Formula & Method & Stretched Ir-H bond length in the TS geometry (bond breaking) [Å] & ν$_{imag}$ of the transition state (magnitude, slab frozen) [cm-1] & net Bader charge of the adsorbate at the transition state [e] & ZPE correction to E$_{a}$,fwd [eV] \\
\hline
dissociation of adsorbed IrHCl2 into adsorbed IrCl2 and H on Ir(111) & rev-vdW-DF2 & 2.56 & 61 & -0.24 & -0.03 \\